Simulation summary

According to mBEEF, the (11-20) surface of CdIn4P4Se (R3m) (8.4 Å film) (remark: doubtful: it includes the strain energy of another functional's geometry) has a γ_surf of 0.57 J m-2.

At the MACE-MPA-0 (machine-learned potential) level, H on the O site in sinoite (Si2N2O) (substitution level 1/12) shows a substitution energy of 5.39 eV.

According to HSE06, monoclinic Sr2Zr3O8 (C2/m) has a formation energy from the elements of -3.42 eV atom⁻¹.

At the HSE06 level, tetragonal Zr2AgIn (I4/mmm) shows a DOS within ~0.4 eV of EF of 0.786 states/eV per atom.

According to r2SCAN, MnW3Fe2B4 (Amm2) (remark: doubtful: it includes the strain energy of another functional's geometry) has a formation energy from the elements of -0.34 eV atom⁻¹.

At the HSE06 level, a neutral Pd-on-Ag antisite in tetragonal La2Pd3AgP4 (P-4m2) (supercell of 40 atoms) shows a DOS within ~0.4 eV of EF of 0.255 states/eV per atom.

At the r2SCAN level, Ge on the Bi site (8-fold site) in tetragonal CuHf2Bi3 (P-4m2) (substitution level 1/12) shows a substitution energy of 0.01 eV.

According to HISS, the (0 0 1) surface plane of orthorhombic LaAuS2 (Pmma) (t_film = 5.8 Å) has a VBM depth below vacuum of 5.10 eV.

At the HSE06+D3(BJ) level, monoclinic W2S3Te (C2/m) shows a calculated band gap Eg of 1.13 eV.

At the SevenNet-0 (machine-learned potential) level, Ru substituting for Al (site 2 of 3) in MoAl5 (P6322) (1 in 40) shows a substitution energy of -1.32 eV.

According to optB86b-vdW, NiAlS2 (I-42d) (remark: doubtful: it includes the strain energy of another functional's geometry) has a formation energy from the elements of -0.83 eV atom⁻¹.

At the PBEsol level, a neutral N interstitial in Hf2Pd (Fd-3m) (24-atom cell, Hf-rich) shows a formation energy of -4.47 eV.

At the r2SCAN level, cubic Ta3MoC4 (Pm-3m) shows a formation energy from the elements of -0.51 eV atom⁻¹.

According to PBEsol, Ga on the Zr site (6-fold site) in hexagonal ZrO (substitution level 1/18) has a DOS within ~0.4 eV of EF of 0.164 states/eV per atom.

According to HSE06, the (10-11) surface plane of hexagonal Mg2Ga (P63/mmc) (t_film = 10.6 Å) has a work function Φ of 3.86 eV.

At the HSE12s level, the (110) surface of Ta8Ir (I4/mmm) (20.5 Å film) shows a DOS within ~0.2 eV of EF of 0.782 states/eV per atom.